First-principles data

At the OFR2 level, Ba3Ga2Ge2 (space group Immm, orthorhombic) shows a computed energy gap of 0.0 eV.
According to rMS-RPBEl, Ru3Zn (space group Imm2, orthorhombic) has a computed energy gap of 0.0 eV.
At the DFT-HSE06 level, Pd6SiC2 (space group P-6, hexagonal) (with the lattice vectors of Ti6SiC2) shows a computed energy gap of 0.0 eV.
At the OFR2 level, TiCo6Ge6 (space group P6/mmm, hexagonal) (uniaxially strained by -0.75% along [0001]) shows a computed energy gap of 0.0 eV.
At the PBEsol+D3 level, Ge2H6O2Se (space group Cmcm, orthorhombic) shows a computed energy gap of 2.5 eV.
At the DFT (LDA) level, CrCoFe6 (space group I4/mmm, tetragonal) (remark: doubtful) shows a computed energy gap of 0.0 eV.
At the DFT-HSE06 level, Li4Bi2Al2Se3S5 (space group P1) shows a computed energy gap of 1.9 eV.
According to r²SCAN+D3(BJ), neon (space group Im-3m, cubic) has a computed energy gap of 13.2 eV. As measured, Ne (solid, Fm-3m) has a band gap of 21.5 eV (4.2 K, exciton absorption series limit).
At the AM05 level, W5Sn (space group Cmmm, orthorhombic) shows a computed energy gap of 0.0 eV.
At the DFT (LDA) level, WSeTe (space group Cm, monoclinic) shows a computed energy gap of 0.0 eV.
At the r²SCAN+D3(BJ) level, Ti3VS3Se5 (space group P3m1, trigonal) (uniaxially strained by -1.5% along [1-100]) shows a computed energy gap of 0.0 eV.
According to SCAN, chalcopyrite AgTlTe2 has a computed energy gap of 0.0 eV. In the lab, AgTlTe2 (phase not stated) shows a band gap of 0.6 eV.
At the DFT-PBEsol level, Cs2AgAuS2 (space group P-6m2, hexagonal) (P-6m2 ordered phase, 0% dissimilar pairs) shows a computed energy gap of 0.0 eV.
According to DD-RSH-CAM+SOC, MgCd2Te3 (space group C2, monoclinic) has a computed energy gap of 1.5 eV.
According to DFT-HSE06, Sr2InBi5 (space group I4/mmm, tetragonal) (initially I4/mmm) has a computed energy gap of 0.0 eV.
According to DFT-PBEsol, VZnCd2Al3 (space group C2/m, monoclinic) has a computed energy gap of 0.0 eV.